First-principles data

compound & symmetry & case & method & remark & result \\
\hline
α-Ga2O3 & R-3c & Pt on Ga's site & DFT (r2SCAN) & this charge state isn't settled & r$_{min}$(Pt–O), charge state q = +3 1.95 Å; Pt displacement from the ideal lattice site, charge state +3 0.17 Å; r$_{min}$(Pt–O), charge state q = 0 2.03 Å; Pt displacement from the ideal lattice site, charge state 0 0.08 Å \\
disilicon dinitride oxide (Si$_2$ON$_2$) & Cmc2$_1$, #36 & Pt-on-Si substitution & DD-RSH-CAM & - & r$_{min}$(Pt–O), charge state q = -4 2.02 Å; Pt displacement from the ideal lattice site, charge state -4 0.83 Å \\